First-principles data

According to r2SCAN and r2SCAN+rVV10, Al₃AsSe₃ (Cm, No. 8) (remark: signs depend on the cell's orientation) has a Pockels coefficient (r21) of 0.34 pm/V, a Pockels coefficient (r62) of 0.27 pm/V and a Pockels coefficient (r33) of -0.24 pm/V.
At the r2SCAN+SOC level, MgMn₂Pd₅ (I4/mmm, No. 139) shows an orbital moments (spins along c, Mn) of 0.012 μB and an orbital moments (spins along a, Mn) of 0.012 μB.
According to r²SCAN, CaIrZn (Imma, No. 74) has a quadrupole coupling size (Ir) of 628 MHz and a highest NQR line (Ir) of 314 MHz.
At the HSE06+SOC level, valence-band holes in Ge₂As₂Te₅ (P3̄m1, No. 164) shows a highest power factor over relaxation time (900 K) of 97 ×10¹⁰ W/(m K² s).
At the r2SCAN+SOC level, Ti2V2Co (I4/mmm) shows an orbital moments (spins along a, Co) of 0.040 μB.
At the r2SCAN+U+rVV10 level, Co(SO₄)₂ (C2/m, No. 12) (calculated at 300 K) shows a median lifetime (heat carriers along the best direction) of 3.2 ps.
According to r2SCAN+SOC, MnRhPdZn (F-43m) has an orbital moments (spins along [1 −1 1], Mn) of 0.018 μB and an orbital moments (spins along [110], Mn) of 0.019 μB.
According to r2SCAN+rVV10 with HSE06 band edges, a film of Bi₂O₂S(021) on RbYS₂(0001) (remark: this method missed its lab check) has a conduction offset (film less substrate) of -2.78 eV.
At the r²SCAN level, ThAu (Cmcm, No. 63) shows a sizes of spin moments (with spin-orbit coupling, Th) of 0.16 μB and a net spin moment (with spin-orbit coupling) of 0.44 μB per formula unit.
At the r2SCAN+rVV10 with HSE06 band edges level, Mo on Hf's site in HfMo2O8 (P-31c) (site 2b at 0 0 0, in the growth that favours it most) shows a formation energy with Fermi level at valence band top (charge +2) of -4.34 eV, a formation energy with Fermi level at valence band top (charge +1) of -2.00 eV, a formation energy with Fermi level at valence band top (charge 0) of 0.88 eV and a formation energy with Fermi level at valence band top (charge -1) of 4.46 eV.
At the r2SCAN with HSE06 band edges level, a Mn substitutional on Zn (Mn(Zn)) in stannite-type CuZn₂InS₄ (at the allowed chemical potentials that minimize its formation energy) shows a formation energy with Fermi level at valence band top (charge +1) of 0.34 eV and a formation energy with Fermi level at valence band top (charge 0) of 0.06 eV.
At the r2SCAN with HSE06 band edges level, a Te-on-W antisite defect (Te(W)) in Ag₆W₃O₈(TeO₃)₄ (C2/c, No. 15) (8f (0.16, 0.31, 0.34), at equilibrium with the competing phases the host would decompose into) shows a formation energy with Fermi level at valence band top (charge 0) of 0.47 eV, a formation energy with Fermi level at valence band top (charge -1) of 3.09 eV and a formation energy with Fermi level at valence band top (charge -2) of 4.82 eV.
At the r²SCAN level, AgHg₂BS₄ (Pmn2₁, No. 31) shows a rms displacement along one axis at 298 K (Ag) of 0.184 Å, a rms displacement along one axis at 298 K (Hg) of 0.174 Å, a rms displacement along one axis at 298 K (B) of 0.099 Å and a rms displacement along one axis at 298 K (S) of 0.119 Å.
According to GW (G0W0 from r2SCAN), ErCuS₂ (Pnma, No. 62) (remark: 4f levels left out) has a calculated band gap of 2.9 eV.
According to r2SCAN+U, MnIrO4 (I41md) has a field gradient's asymmetry (Mn) of 0.83, a field gradient Vzz (Ir) of -13.6 ×10²¹ V/m² and a field gradient's asymmetry (Ir) of 0.49.
At the r2SCAN with HSE06 band edges level, a W self-interstitial (Wᵢ) in La₂W₂O₉ (P1̄, No. 2) shows a transition level above valence band (+1/0) of 3.73 eV and a transition level below conduction band (+1/0) of 0.76 eV.